First-principles data

Formula  Space group  Case  Theory  Remark  Result  observed
Mn3Fe2Si3  P63/mcm  -  r2SCAN, at 300 K with vibrations  -  vibrationally corrected r²SCAN volume at 300 K 12.33 Å3/atom  -
ScHfN2  I4_1/amd  -  r2SCAN  -  magnetization M 0.00 μ_B/atom  -
Zr3GeO8  I-42m  -  r2SCAN+rVV10  -  maximum acousto-optic figure of merit M2 for longitudinal waves 0.82 10⁻¹⁵ s³/kg; Brillouin figure (n⁷p²/ρv)_max 24.0 10⁻⁹ m² s/kg; pressure derivative of the average refractive index (dn/dP) -0.48 10⁻³ per GPa; largest stress-optical coefficient 4.07 per TPa  -
RhCu4  R-3m  -  r2SCAN  -  calculated VBM–CBM gap 0.00 eV  -
AgZn2InSe4  I-42m  -  r2SCAN  -  r2SCAN-BTE κl ∥ a at 300 K 2.68 W m⁻¹ K⁻¹; phonon thermal conductivity along b at 300 K from r²SCAN Boltzmann transport calculations 2.68 W m⁻¹ K⁻¹; lattice thermal conductivity along the c axis at 300 K (BTE, r2SCAN) 2.38 W m⁻¹ K⁻¹; r2SCAN BTE mean free path Λ50 at 50% thermal conductivity accumulation at 300 K 59.8 nm; lattice contribution to the thermal conductivity at 300 K (directional average, single isotope per element, r2SCAN + BTE) 2.61 W m⁻¹ K⁻¹; four-phonon (4ph) share of scattering among the phonons responsible for heat transport at 300 K from the Peierls–Boltzmann equation in r2SCAN 23.5 %  -
V2AlN  P6_3/mmc  (10-11) face  r2SCAN  -  surface formation energy 2.06 J m-2  -
MnCo6Si  Amm2  -  r2SCAN  -  shear elastic modulus 102 GPa; Young's modulus (Y) 261 GPa  -
Zn2Sn2AsP3  C2  -  r2SCAN  -  r2SCAN-BTE phonon thermal conductivity at 300 K, maximised over all directions 27.05 W m⁻¹ K⁻¹; r2SCAN isotope effect P = (κ_pure − κ_nat)/κ_nat on the lattice thermal conductivity at 300 K 5.9 %  -
hcp hafnium metal  P6_3/mmc  -  the Boltzmann equation for a metal (r2SCAN, scaled by Ziman's formula, with PBEsol's spin-orbit correction)  -  ρph(77 K) from Ziman's formula (r2SCAN, with any SOC correction) 6.27 μΩ·cm  -
EuVO4  I41/amd  -  r2SCAN  the magnetic order is undecided  largest atomic magnetic moment 5.93 μB; μ0M 0.84 T; energetic preference for ferromagnetism over the lowest-lying alternative ordering 0.0 meV per magnetic atom  -
chalcopyrite Ga0.5Al0.5N  -  -  HSE06+D3  -  calculated direct band gap 4.43 eV; density 4.87 g/cm3; decomposition energy (negative if stable) 17 meV atom⁻¹  -
ordered CdSe0.25S0.75  P-43m  -  DD-RSH-CAM with spin-orbit coupling  -  calculated VBM–CBM gap 2.41 eV  -
indium monoantimonide (InSb)  -  temperature: 300  HSE06  -  lattice thermal conductivity along the most conductive direction at 300 K from the Boltzmann transport equation with HSE06 17.11 W m⁻¹ K⁻¹; κL,avg (300 K, isotopically pure, BTE, HSE06) 17.23 W m⁻¹ K⁻¹; relative contribution of four-phonon processes to the scattering of heat-carrying modes at 300 K, from the Boltzmann transport equation with HSE06 18.8 %; phonon MFP at 50% of cumulative κL at 300 K from the HSE06 Boltzmann transport equation 278.4 nm; κL along a at 300 K (HSE06, BTE) 17.11 W m⁻¹ K⁻¹; HSE06-BTE κl ∥ b at 300 K 17.11 W m⁻¹ K⁻¹  thermal conductivity = 0.17 W/(cm K), or 17 W/(m K) (273 K)
ordered Sr0.5Ca0.5O2  C2  -  HSE06  -  calculated direct band gap 5.68 eV  -
Ca2P6O17  P2_1  -  r2SCAN+rVV10  -  volume 12.2 Å3/atom  -
calcium zinc phosphate (CaZn2(PO4)2)  P-1  -  Boltzmann equation in r2SCAN  -  relative coherence contribution to the lattice thermal conductivity at 300 K (BTE, r2SCAN) 17.24 %; max-to-min anisotropy ratio of the phonon thermal conductivity at 300 K from r²SCAN BTE calculations 1.45; 300 K lattice thermal conductivity (LTC) in the lowest-κ direction from r2SCAN Boltzmann transport calculations 1.76 W m⁻¹ K⁻¹; mean relative spectral width of the phonon modes at 300 K from Boltzmann transport theory at the r²SCAN level 3.52 %; orientation-averaged phonon thermal conductivity at 300 K from r²SCAN Boltzmann transport calculations 2.15 W m⁻¹ K⁻¹; r²SCAN κl,avg at T = 300 K and grain size d = 20 nm 1.16 W m⁻¹ K⁻¹  -